SrZn2Ga2N4 (space group P4/m)
functional: DFT (r2SCAN)
rigidity modulus: 69 GPa
Young's modulus E: 177 GPa

calcium iron fluoride CaFeF$_5$ (space group P2$_1$/c, No. 14)
functional: r2SCAN+U
rigidity modulus: 29 GPa
Young's modulus E: 74 GPa

terbium borate (space group R-3c, No. 167)
functional: DFT (r2SCAN)
rigidity modulus: 58 GPa
Young's modulus E: 153 GPa

SrHgO2 (space group R-3m)
functional: DFT (r2SCAN)
rigidity modulus: 14 GPa
Young's modulus E: 39 GPa

chalcopyrite cadmium silicon diarsenide (space group I-42d, No. 122)
functional: DFT (r2SCAN)
rigidity modulus: 35 GPa
Young's modulus E: 89 GPa

yttrium iridium hydride YIrH$_6$ (space group R-3m, No. 166)
functional: DFT (r2SCAN)
rigidity modulus: 42 GPa
Young's modulus E: 108 GPa

intermetallic MnCo$_4$In$_{11}$ (space group P2/m, No. 10)
functional: DFT (r2SCAN)
rigidity modulus: 47 GPa
Young's modulus E: 117 GPa

Al$_3$Ga$_3$Os$_4$Ru$_5$Si$_9$ (space group P-1, No. 2)
functional: DFT (r2SCAN)
rigidity modulus: 120 GPa
Young's modulus E: 302 GPa

Lu2Cu6ScIn3O12 (space group R-3)
functional: r2SCAN+U
rigidity modulus: 40 GPa
Young's modulus E: 109 GPa

scandium zirconium nitride ScZrN$_2$ (space group R-3m, No. 166)
functional: r2SCAN+rVV10
rigidity modulus: 177 GPa
Young's modulus E: 427 GPa

Al$_2$GeN$_4$Zn (space group P-42m, No. 111)
functional: DFT (r2SCAN)
rigidity modulus: 118 GPa
Young's modulus E: 297 GPa

rubidium zinc tin telluride Rb$_2$ZnSnTe$_4$ (space group C2/c, No. 15)
functional: r2SCAN+rVV10
rigidity modulus: 7 GPa
Young's modulus E: 19 GPa

barium iridium aluminum silicide BaIrAl$_4$Si$_2$ (space group P4/mmm, No. 123)
functional: DFT (r2SCAN)
rigidity modulus: 58 GPa
Young's modulus E: 144 GPa

thorium lead antimonide ThPbSb (space group P4/nmm, No. 129)
functional: r2SCAN+rVV10
rigidity modulus: 33 GPa
Young's modulus E: 86 GPa

SrGa2O4 (space group P21)
functional: DFT (r2SCAN)
rigidity modulus: 39 GPa
Young's modulus E: 99 GPa

zirconium sulfide Zr$_3$S$_4$ (space group Cmmm, No. 65)
functional: DFT (r2SCAN)
rigidity modulus: 52 GPa
Young's modulus E: 133 GPa

intermetallic MnRuAl$_3$ (space group P3m1, No. 156)
functional: DFT (r2SCAN)
rigidity modulus: 71 GPa
Young's modulus E: 177 GPa

intermetallic W$_2$IrAl$_2$ (space group I4/mmm, No. 139)
functional: DFT (r2SCAN)
rigidity modulus: 100 GPa
Young's modulus E: 261 GPa

strontium iron sulfide SrFe$_2$S$_3$ (space group Pmc2$_1$, No. 26)
functional: DFT (r2SCAN)
rigidity modulus: 15 GPa
Young's modulus E: 39 GPa

intermetallic Ti$_4$Re$_3$ (space group I4/mmm, No. 139)
functional: DFT (PBEsol)
rigidity modulus: 75 GPa
Young's modulus E: 199 GPa

gadolinium ferrite (space group P6$_3$cm, No. 185)
functional: r2SCAN+U
rigidity modulus: 70 GPa
Young's modulus E: 183 GPa

silicon diphosphide (space group Pnnm, No. 58)
functional: DFT (r2SCAN)
rigidity modulus: 74 GPa
Young's modulus E: 183 GPa

AsCd$_2$Sb (space group P2$_1$/c, No. 14)
functional: r2SCAN+rVV10
rigidity modulus: 22 GPa
Young's modulus E: 59 GPa

ZrCu6Ga6 (space group Immm)
functional: DFT (r2SCAN)
rigidity modulus: 73 GPa
Young's modulus E: 185 GPa

As$_4$BeMgSi$_2$ (space group I-4, No. 82)
functional: DFT (r2SCAN)
rigidity modulus: 44 GPa
Young's modulus E: 109 GPa

intermetallic Na$_2$ZnPbSn$_4$ (space group P1, No. 1)
functional: DFT (r2SCAN)
rigidity modulus: 18 GPa
Young's modulus E: 47 GPa

intermetallic RuGaAl (space group P4/mmm, No. 123)
functional: DFT (r2SCAN)
rigidity modulus: 120 GPa
Young's modulus E: 295 GPa

FKO (space group I4mm, No. 107)
functional: r2SCAN+rVV10
rigidity modulus: 13 GPa
Young's modulus E: 34 GPa

GeO$_6$Si$_2$ (space group C2/c, No. 15)
functional: DFT (r2SCAN)
rigidity modulus: 32 GPa
Young's modulus E: 69 GPa

GaGe$_3$O$_4$Sc$_4$ (space group P-42m, No. 111)
functional: DFT (r2SCAN)
rigidity modulus: 49 GPa
Young's modulus E: 126 GPa

scandium iron gallium antimonide Sc$_6$Fe$_{16}$Ga$_7$Sb (space group I4/mmm, No. 139)
functional: DFT (r2SCAN)
rigidity modulus: 46 GPa
Young's modulus E: 122 GPa

strontium platinum silicide SrPt$_3$Si (space group P4mm, No. 99)
functional: DFT (PBEsol)
rigidity modulus: 62 GPa
Young's modulus E: 163 GPa